First-principles data

TaVMoC2 [R3m], (11-20) surface, 7.6 Å film | r²SCAN+SOC | work function 3.90 eV
Hf2RuAl3 [P63/mmc], (10-10) surface, 4.5 Å film | DFT-PBEsol | work function 3.71 eV
Sr2Ca2In2N [I41/amd], (110) surface, 3.6 Å film | DFT-HSE06 | work function 2.33 eV
(001)-oriented monoclinic AuSn₃Sb surface [P2₁/c, #14], 11.9-Å-thick slab | DFT-r2SCAN | work function 4.25 eV
monoclinic TaMoSe₄ [Pm, #6], two-dimensional structure, 2 layers thick | r²SCAN+D3(BJ)-ATM+SOC | work function 5.61 eV
(110)-oriented orthorhombic V₂AuS₄ surface [Imm2, #44], 9.2-Å-thick slab | DFT-r2SCAN | work function 4.84 eV
(100)-oriented tetragonal UMn₄P₂ surface [P4₂/mnm, #136], 7.0-Å-thick slab | DFT-PBEsol (remark: doubtful) | work function 4.67 eV
ordered InSe₀.₇₅S₀.₂₅, Cl incorporated on the Se sublattice (site 3 of 3) in a sheet, site fraction 1/12 | DFT-PBEsol (remark: doubtful) | work function 4.14 eV
HfTiMoCo [F-43m], (110) surface, 8.8 Å film | rev-vdW-DF2 | work function 4.51 eV
(010)-oriented monoclinic Sn₅Se₆ surface [C2/m, #12], 18.4-Å-thick slab | DFT (LDA) | work function 4.85 eV
(110)-oriented monoclinic Fe₄ZnGa surface [C2/m, #12], 3.5-Å-thick slab | BEEF-vdW | work function 4.07 eV
MnS₂, two-dimensional structure | DFT (LDA) | work function 6.09 eV